With r2SCAN+D3(BJ), we obtain for CuAu-type NaBi a density of states within about 0.4 eV of the Fermi level of 0.346 states/eV per atom.

Calculations on hexagonal Cu₆ZnBi (P6̄m2) with PBEsol yield a density of states within about 0.4 eV of the Fermi level of 0.301 states/eV per atom.